Computed values

When the reaction Ru(cyclo[CH2CHCHCHCHCH])(C6H6)* → Ru(C6H6)* + cyclo[CH2CHCHCHCHCH]* on Ru(10-11) is calculated with r2SCAN+rVV10//rev-vdW-DF2 (remark: the same calculation in rev-vdW-DF2 missed its lab check), the activation barrier relative to the adsorbed reactant is 0.26 eV.
When the surface reaction SiH2I2_ads → SiHI2_ads + H_ads on single-crystal Mo(111) is calculated with r2SCAN+rVV10//rev-vdW-DF2 (remark: the same calculation in rev-vdW-DF2 missed its lab check; the path may rise further; it probably has a faster way to split; only an estimate, as no saddle converged), the activation barrier relative to the adsorbed reactant is 0.55 eV and the transition-state energy relative to the gas-phase reactant is -0.82 eV.